Simulation summary

r2SCAN predicts that Ga2 In1 Sc3 (space group P4/mmm, tetragonal) has a resistivity times mean free path along worst axis of 28.7 ×10⁻¹⁶ Ω m². r2SCAN predicts that Au6 Si3 Sr2 (space group P6̄2m, hexagonal) has a mean Bader basin volume (Sr) of 17.6 Å³, a mean Bader basin volume (Au) of 24.7 Å³ and a mean Bader basin volume (Si) of 15.0 Å³.